- aqueous cleavage of the Si-Si bond of Si(BH3⁻)(SiH3)(OH)-SiH3 (a cluster model of silicon with boron) by OH⁻, explicit solvation by 3 further H2O, 1 mol dm⁻³ etchant, by an associative mechanism: ωB97M-V/SMD//B3LYP-D4 (remark: this method missed its lab check; in ωB97M-V/SMD it lies below a neighboring minimum, so is no barrier from that side; continuum solvation is poor at so high a charge) Gibbs free energy of TS2 (Si–Si bond cleavage) relative to the separated reactants at 25 °C 58.8 kJ mol⁻¹
- substitutional W (Si site) at the (110) twin boundary of NiSi in the MnP structure, GB solute coverage = 1.47 atoms nm⁻²: r2SCAN nearest-neighbour W–Si spacing (minimum) 2.41 Å, nearest-neighbour W–Ni spacing (minimum) 2.45 Å, Bader-analysis charge state of the tungsten solute (negative = electrons gained) 0.64 e, expansion normal to the boundary relative to the clean boundary 0.06 Å
- AlN (aluminium nitride), point defect Au_Al, chemical potentials referenced to the elemental phases: r2SCAN with HSE06 band edges (remark: not checked against measurements) defect formation energy at mid-gap 8.04 eV, defect charge state q (E_F at midgap) -1 e
- Ir deposition on an Ir(111) substrate by thermal ALD with sequential exposures to IrH(CO)4 and then O3, doses: 10 Pa for 2 s then 100 Pa for 10 s, with 5 s purges: a mean-field microkinetic model on RPBE//rev-vdW-DF2 (worse than guessing on published processes) (remark: this model missed its lab check; the model has no sink for the precursor's carbon, so any that stays limits growth; saturation is unsure, as dense layers rebuild the surface) lowest deposition temperature within the ALD window, scanned from 50 to 400 °C 50 °C
- gas-phase reaction MoO2Br2 + Si(CH3)(OSiH3)3 → MoO2(CH3)Br + SiBr(OSiH3)3, second reactant: a molecular model of a methyl; surface modeled: a low-k organosilicate: ωB97X-D3(BJ) (ωB97X-V for some structures) (remark: another of the model's groups binds in the highest saddle, which may lie too low) entropy of activation at 298 K and 1 bar (singlet pathway, from separated reactants) -222.6 J/(mol K), zero-point energy of the singlet transition state relative to the separated reactants 2.1 kJ mol⁻¹
- hydroxylated monoclinic ZrO2(-111), with 2.3 terminal OH, 2.3 bridging OH and 2.3 H2O per nm², surface O atom (bonded to H and 2 Zr; donating an H bond to O; 1.0 Å below the surface's top heavy atom; one of 3 alike): r2SCAN+rVV10 d(O–H) 0.97 Å, length of the shortest oxygen–zirconium bond 2.18 Å, longest O–Zr bond 2.23 Å, H-to-acceptor separation in the H bond donated to oxygen 2.14 Å
- slab model of the orthorhombic Pca21 HfO2 (111) surface (free-standing, 3 cation layers), c as polar axis, positive polar surface functionalized with OH⁻ and negative one with H⁺, areal density 1 per 45 Å² each: one-shot HSE06 on r2SCAN+rVV10 orbitals and geometries (remark: not checked against measurements) surface energy σ (mean of both faces, relative to the crystal and free H2O at 0 K) 1.0 J m-2, energy above the monoclinic bulk (space group P21/c), with H2O referenced to the free molecule at 0 K 528.9 meV per cation, bulk energy difference ΔE, parent phase minus monoclinic (P21/c) phase 71.9 meV per cation, H2O adsorption energy per pair of charges placed on the faces, relative to the clean slab (negative if exothermic) -1.747 eV
- initially bare anatase TiO2(101), after adsorbing 5.2 HCl per nm², 1.16 nm² cell: r2SCAN+rVV10 (remark: from a provisional projection) average ICOHP of the Cl-Ti bonds for added Cl coordinated to 1 Ti -4.30 eV, ⟨ICOBI⟩(Cl–Ti), added Cl, CN_Ti = 1 0.88
- amorphous In-Ga-Zn-O (In:Ga:Zn = 1:2:1), H atom (neighbours In at 1.75 Å (which has 5 O); nearest O at 2.51 and 2.52 Å) at interstitial H (charge -1; as H on metal; nearest metals In at 1.8 Å, Ga at 2.2 Å, Ga at 2.7 Å, Zn at 3.1 Å and In at 3.1 Å): HSE06 on r2SCAN geometries (remark: such values missed their lab check, which had only other elements; a learned potential made the glass; usually not the lowest form at this charge) ²H C_Q 0.061 MHz, EFG asymmetry parameter η 0.06
- NbAs (I41md), free-standing 0.45 nm thick (112) film, 4 atomic layers, unlike faces with the top one Nb-terminated, 300 K, current along [11-1]: PBEsol + non-self-consistent spin-orbit coupling on rescaled r2SCAN geometries (remark: not checked against measurements; gapped, so only thermal carriers conduct and the value is very unsure) ballistic Landauer conductance per width 0.212 G₀/nm, area-normalized ballistic conductance 0.0365 ×10¹⁵ S/m², specific ballistic conductance (G/A) divided by its bulk value 1.27, CRTA conductivity divided by the bulk value at identical τ 0.838
- amorphous In-Zn-O with In:Zn = 1:1, In atom (bonded to 5 O at 2.09 to 2.19 Å), sample 3, generated by quenching, no defect introduced: LAK on r2SCAN geometries (remark: such values missed their lab check, which had only other elements; a learned potential made the glass; the sign means little, as η is near 1) ¹¹⁵In NMR quadrupolar coupling parameter C_Q 140 MHz
- monoclinic HfO2(010) between TiN(001) electrodes with 7.5 more O per nm², mean line of the regular Ti atoms inside the electrode in a stack: LAK ΔSCF on r2SCAN geometries (remark: one small model of the interface) XPS binding energy of Ti 2p3/2 with respect to the Fermi level, calibrated to a single experimental line 455.02 eV
- Si (elemental silicon), point defect Al_i, charge +2, spin 1/2, about Td symmetry, nucleus: Si with 4 Si at 2.35 to 2.36 Å, 4.73 Å from the atom with the most spin, mean of 4 alike: DD-PBE0 on HSE06 geometries (remark: the isotropic part lacks core polarization) isotropic hyperfine constant a(²⁹Si) -11.5 MHz, b(²⁹Si) (A∥ = a + 2b) -0.20 MHz
- gaseous SiMe2(iBu)⁻, singlet, anion of: isobutyldimethylsilicon: ωB97X-D3(BJ) minimum Si–C distance between central atom and ligand 1.950 Å, longest Si–C distance from the central atom to a ligand 1.957 Å, smallest carbon–silicon–carbon angle 97 deg, maximum C-Si-C angle 98 deg
- amorphous In-Ga-Zn-O (In:Ga:Zn = 3:1:2), O atom (bonded to 3 In and 1 Ga; 3.93 Å from the defect) at an O vacancy (charge +2; the missing O was bonded to 2 In and 1 Ga; nearest metals In at 2.2 Å, In at 2.5 Å, Ga at 3.0 Å, Ga at 3.1 Å and In at 3.3 Å): LAK on r2SCAN geometries (remark: such values missed their lab check; a learned potential made the glass; includes a lasting rearrangement of the glass) ¹⁷O QCC (C_Q) 2.94 MHz
- first transition state in the aqueous cleavage of the Si-H bond of Si(SiH3)2(OH)-H (a cluster model of silicon) by water, 3 further explicit waters, in pure water, associative path; at this point: Si-O forms and 2 H transfers: ωB97M-V/SMD//B3LYP-D4 Si(central)–H(leaving) Wiberg index 0.74, IAO net charge q(Si) of the central atom 0.80 e, net atomic charge of the leaving H from IAO population analysis -0.29 e, WBI of the forming Si–O bond 0.43